Formula	Symmetry	Method	States at Fermi level with spin-orbit coupling [per eV per atom]
calcium lanthanum gold germanide (CaLaAuGe)	F-43m	r2SCAN	0.12